Within r²SCAN+rVV10, LaRh2Ga2 [P4/nmm, No. 129] is found to have a density of states within about 0.2 eV of the Fermi level of 0.491 states/eV per atom.
Within DFT-HSE06, LaZrNi2Ge2 [P-3m1] is found to have a density of states within about 0.2 eV of the Fermi level of 0.325 states/eV per atom.
SrCuS2 [Cmcm, No. 63] was studied in vdW-DF-cx, where its density of states within about 0.2 eV of the Fermi level equals 0.146 states/eV per atom.
MoAlO2 [R-3m, No. 166] (8 GPa) was studied in DFT-PBEsol, where its density of states within about 0.2 eV of the Fermi level equals 0.239 states/eV per atom and its mean Fermi velocity equals 6.914 10⁵ m/s.
Y2Pt3PdAl2 [P3m1, No. 156] was studied in DFT-HSE06, where its density of states within about 0.2 eV of the Fermi level equals 0.446 states/eV per atom.
Within DFT-r2SCAN, PdO2F [C2221, No. 20] ((010) biaxial strain, ε = -3%) is found to have a density of states within about 0.2 eV of the Fermi level of 0.453 states/eV per atom, an energy relative to the unstrained cell of 10.93 meV/atom and a mean in-plane stress, positive in tension of -5.439 GPa.
Within DFT-HSE06, InSb3Se2Te4 [Imm2, No. 44] is found to have a density of states within about 0.2 eV of the Fermi level of 0.381 states/eV per atom.
Within DFT-r2SCAN, Ni7Cd [Fm-3m, No. 225] is found to have a density of states within about 0.2 eV of the Fermi level of 1.035 states/eV per atom, a spin polarisation near the Fermi level of -71.00 % and a largest spin moment on one atom of 0.764 μB.
Ba2CuAsBi [Cmc21, No. 36] was studied in DFT-r2SCAN, where its density of states within about 0.2 eV of the Fermi level equals 0.523 states/eV per atom.
Co2PtPd [P4/nmm] was studied in DFT-r2SCAN, where its density of states within about 0.2 eV of the Fermi level equals 0.702 states/eV per atom, its spin polarisation near the Fermi level equals -59.17 %, its largest spin moment on one atom equals 2.224 μB and its orbital moment of the most magnetic element equals 0.097 μB.
Ta2Nb3Ti2 [R-3m, No. 166] was studied in DFT (LDA), where its density of states within about 0.2 eV of the Fermi level equals 1.742 states/eV per atom.
UMn2Ge2 [I4/mmm, No. 139] ((001) biaxial strain, ε = +1.2%) was studied in DFT-PBEsol, where its density of states within about 0.2 eV of the Fermi level equals 1.710 states/eV per atom, its spin polarisation near the Fermi level equals 62.51 %, its largest spin moment on one atom equals 1.793 μB, its energy relative to the unstrained cell equals 3.683 meV/atom and its mean in-plane stress, positive in tension equals 2.809 GPa.